{"compound": "CdZnSeTe", "space_group": "P1, triclinic", "system": "neutral Zn vacancy (site 2 of 4), 32-atom host supercell, chemical potentials taken from the elemental phases", "method": "hybrid DFT (HSE06)", "remark": "doubtful: it includes the strain energy of another functional's geometry", "formation energy E_f [eV]": 3.80}
{"compound": "Mg5AuZn2", "space_group": "Fmmm", "system": "neutral Mg vacancy (6-fold site), 32-atom cell, from the pure elements", "method": "DFT (PBEsol)", "formation energy E_f [eV]": 0.76}
{"compound": "NaZnSeH", "space_group": "R3̄m, rhombohedral", "system": "neutral Na on the Zn site, 32-atom host supercell, chemical potentials taken from the elemental phases", "method": "hybrid DFT (HSE06)", "remark": "doubtful: it includes the strain energy of another functional's geometry", "formation energy E_f [eV]": 2.08}
{"compound": "In₇AlAs₈", "space_group": "R3m, rhombohedral", "system": "neutral As vacancy (site 8 of 8), 48-atom host supercell, chemical potentials taken from the elemental phases", "method": "DFT (PBEsol)", "remark": "doubtful", "formation energy E_f [eV]": 3.19}
{"compound": "Ta₆NbWC₈", "space_group": "Immm, orthorhombic", "system": "neutral Ta vacancy (site 3 of 3), 32-atom host supercell, chemical potentials taken from the elemental phases", "method": "PET-OMat-S (machine-learned potential)", "formation energy E_f [eV]": 3.49}
{"compound": "Zr₄AlC₂Sb", "space_group": "P6̄m2, hexagonal", "system": "neutral Al on the Sb site, 32-atom host supercell, chemical potentials taken from the elemental phases", "method": "BEEF-vdW", "remark": "doubtful: it includes the strain energy of another functional's geometry", "formation energy E_f [eV]": 0.03}
{"compound": "Ge3Sb2Se3Te3", "space_group": "P1", "system": "neutral Te vacancy (next to 6 Sb), 33-atom cell, from the pure elements", "method": "rVV10", "formation energy E_f [eV]": 1.14}
{"compound": "PtPbAsO₆", "space_group": "P312, trigonal", "system": "neutral interstitial H, 27-atom host supercell, chemical potentials taken from the elemental phases", "method": "PET-OMat-S (machine-learned potential)", "formation energy E_f [eV]": -1.40}
{"compound": "ZnAl₄O₇", "space_group": "C2/c, monoclinic", "system": "neutral O vacancy (site 1 of 4), 48-atom host supercell, chemical potentials taken from the elemental phases", "method": "hybrid DFT (HSE06)", "formation energy E_f [eV]": 6.54}
{"compound": "Cd₇Se₅Te₂", "space_group": "I4̄m2, tetragonal", "system": "neutral Cd vacancy (site 4 of 4), 28-atom host supercell, chemical potentials taken from the elemental phases", "method": "PET-OMat-S (machine-learned potential)", "formation energy E_f [eV]": 2.17}
{"compound": "InSb₅Te₉", "space_group": "P1, triclinic", "system": "neutral native Sb interstitial, 30-atom host supercell, chemical potentials taken from the elemental phases", "method": "r²SCAN+D3(BJ)-ATM+SOC", "remark": "doubtful: it includes the strain energy of another functional's geometry", "formation energy E_f [eV]": 2.01}
{"compound": "CaCu₂Sb₂O₄Se₂", "space_group": "I4/mmm, tetragonal", "system": "neutral Cu on the Sb site, 44-atom host supercell, chemical potentials taken from the elemental phases", "method": "r²SCAN+D3(BJ)", "formation energy E_f [eV]": 3.09}
{"compound": "NbMo₁₁Al₄", "space_group": "I4̄2m, tetragonal", "system": "neutral Mo vacancy (site 1 of 3), 32-atom host supercell, chemical potentials taken from the elemental phases", "method": "DFT (PBEsol)", "formation energy E_f [eV]": 3.83}
{"compound": "Re3SnS4Te4", "space_group": "R3m", "system": "neutral S vacancy (next to 2 Re), 24-atom cell, from the pure elements", "method": "DFT (r2SCAN)", "formation energy E_f [eV]": 2.77}
{"compound": "Ba3ScTi2O9", "space_group": "P-3m1", "system": "neutral Ba vacancy (site 1 of 2), 30-atom cell, from the pure elements", "method": "MACE-MPA-0 (machine-learned potential)", "formation energy E_f [eV]": 8.78}
{"compound": "Cu₅Si", "space_group": "Cm, monoclinic", "system": "neutral Si on the Cu site (site 3 of 5), Cu-rich case, periodic cell with 36 atoms", "method": "DFT (r2SCAN)", "formation energy E_f [eV]": 0.39}
{"compound": "Ti₄SnSiN₂", "space_group": "P6̄m2, hexagonal", "system": "neutral Si on the Sn site, 32-atom host supercell, chemical potentials taken from the elemental phases", "method": "optPBE-vdW", "remark": "doubtful: it includes the strain energy of another functional's geometry", "formation energy E_f [eV]": -0.53}
{"compound": "SnSSe", "space_group": "P63mc", "system": "neutral Sn-on-Se antisite, 24-atom cell, from the pure elements", "method": "rVV10", "remark": "doubtful: a label or description may not fit the structure that was computed", "formation energy E_f [eV]": 0.32}
{"compound": "CaPt₄P₂", "space_group": "P4₂/mnm, tetragonal", "system": "neutral Pt vacancy, 28-atom host supercell, chemical potentials taken from the elemental phases", "method": "PET-OMAD-S (machine-learned potential)", "formation energy E_f [eV]": 0.71}
{"compound": "Ba2SiSSe3", "space_group": "P21/m", "system": "neutral Se vacancy (site 2 of 2), 28-atom cell, from the pure elements", "method": "r²SCAN+SOC", "formation energy E_f [eV]": 2.63}
{"compound": "GdCo2Si2", "space_group": "I4/mmm", "system": "neutral N interstitial, 40-atom cell, from the pure elements", "method": "DFT (r2SCAN)", "remark": "doubtful: it includes the strain energy of another functional's geometry", "formation energy E_f [eV]": -0.43}
{"compound": "Li3Tl2Br5", "space_group": "C2/m", "system": "neutral Br vacancy (site 1 of 3), 30-atom cell, from the pure elements", "method": "DFT (PBEsol)", "formation energy E_f [eV]": 3.58}
{"compound": "FeRh₂Co", "space_group": "I4̄m2, tetragonal", "system": "neutral Rh vacancy (site 2 of 2), 32-atom host supercell, chemical potentials taken from the elemental phases", "method": "MACE-MPA-0 (machine-learned potential)", "formation energy E_f [eV]": 1.85}
{"compound": "Y₃NiAl₃", "space_group": "P1̄, triclinic", "system": "neutral Al vacancy (next to 2 Al and 3 Ni), 28-atom host supercell, chemical potentials taken from the elemental phases", "method": "r²SCAN+rVV10", "formation energy E_f [eV]": 2.31}
{"compound": "InGaAl₂P₄", "space_group": "R3m, rhombohedral", "system": "neutral Al vacancy (site 2 of 2), 32-atom host supercell, chemical potentials taken from the elemental phases", "method": "DFT (LDA)", "remark": "doubtful: it includes the strain energy of another functional's geometry", "formation energy E_f [eV]": 4.93}
{"compound": "LaZrGe", "space_group": "P4/nmm, tetragonal", "system": "neutral Zr vacancy, 24-atom host supercell, chemical potentials taken from the elemental phases", "method": "SCAN+rVV10", "remark": "doubtful: it includes the strain energy of another functional's geometry", "formation energy E_f [eV]": 1.76}
{"compound": "Ga₃PAs₂", "space_group": "Pm, monoclinic", "system": "neutral As vacancy (site 2 of 4), 24-atom host supercell, chemical potentials taken from the elemental phases", "method": "hybrid DFT (HSE06)", "remark": "doubtful: it includes the strain energy of another functional's geometry", "formation energy E_f [eV]": 3.46}
{"compound": "Ti₄V₃C₂N₅", "space_group": "P1̄, triclinic", "system": "neutral vanadium vacancy (next to 2 C and 4 N), 28-atom host supercell, chemical potentials taken from the elemental phases", "method": "DFT (PBEsol)", "formation energy E_f [eV]": 3.14}
{"compound": "Mo2AlN", "space_group": "P63/mmc", "system": "neutral N vacancy, 32-atom cell, from the pure elements", "method": "DFT (r2SCAN)", "formation energy E_f [eV]": 0.81}
{"compound": "Mg₃CdSe₄", "space_group": "P4̄3m, cubic", "system": "neutral Cd on the Mg site, 32-atom host supercell, chemical potentials taken from the elemental phases", "method": "SevenNet-l3i5 (machine-learned potential)", "formation energy E_f [eV]": 1.27}
{"compound": "ThCr2Si2-type SrCo₂Si₂", "system": "neutral Co vacancy, 25-atom host supercell, chemical potentials taken from the elemental phases", "method": "hybrid DFT (HSE06)", "remark": "doubtful: it includes the strain energy of another functional's geometry", "formation energy E_f [eV]": 1.04}
{"compound": "Ba2SrAg2", "space_group": "P4/mbm", "system": "neutral Sr-on-Ba antisite, 30-atom cell, from the pure elements", "method": "hybrid DFT (HSE06)", "remark": "doubtful: it includes the strain energy of another functional's geometry", "formation energy E_f [eV]": -0.02}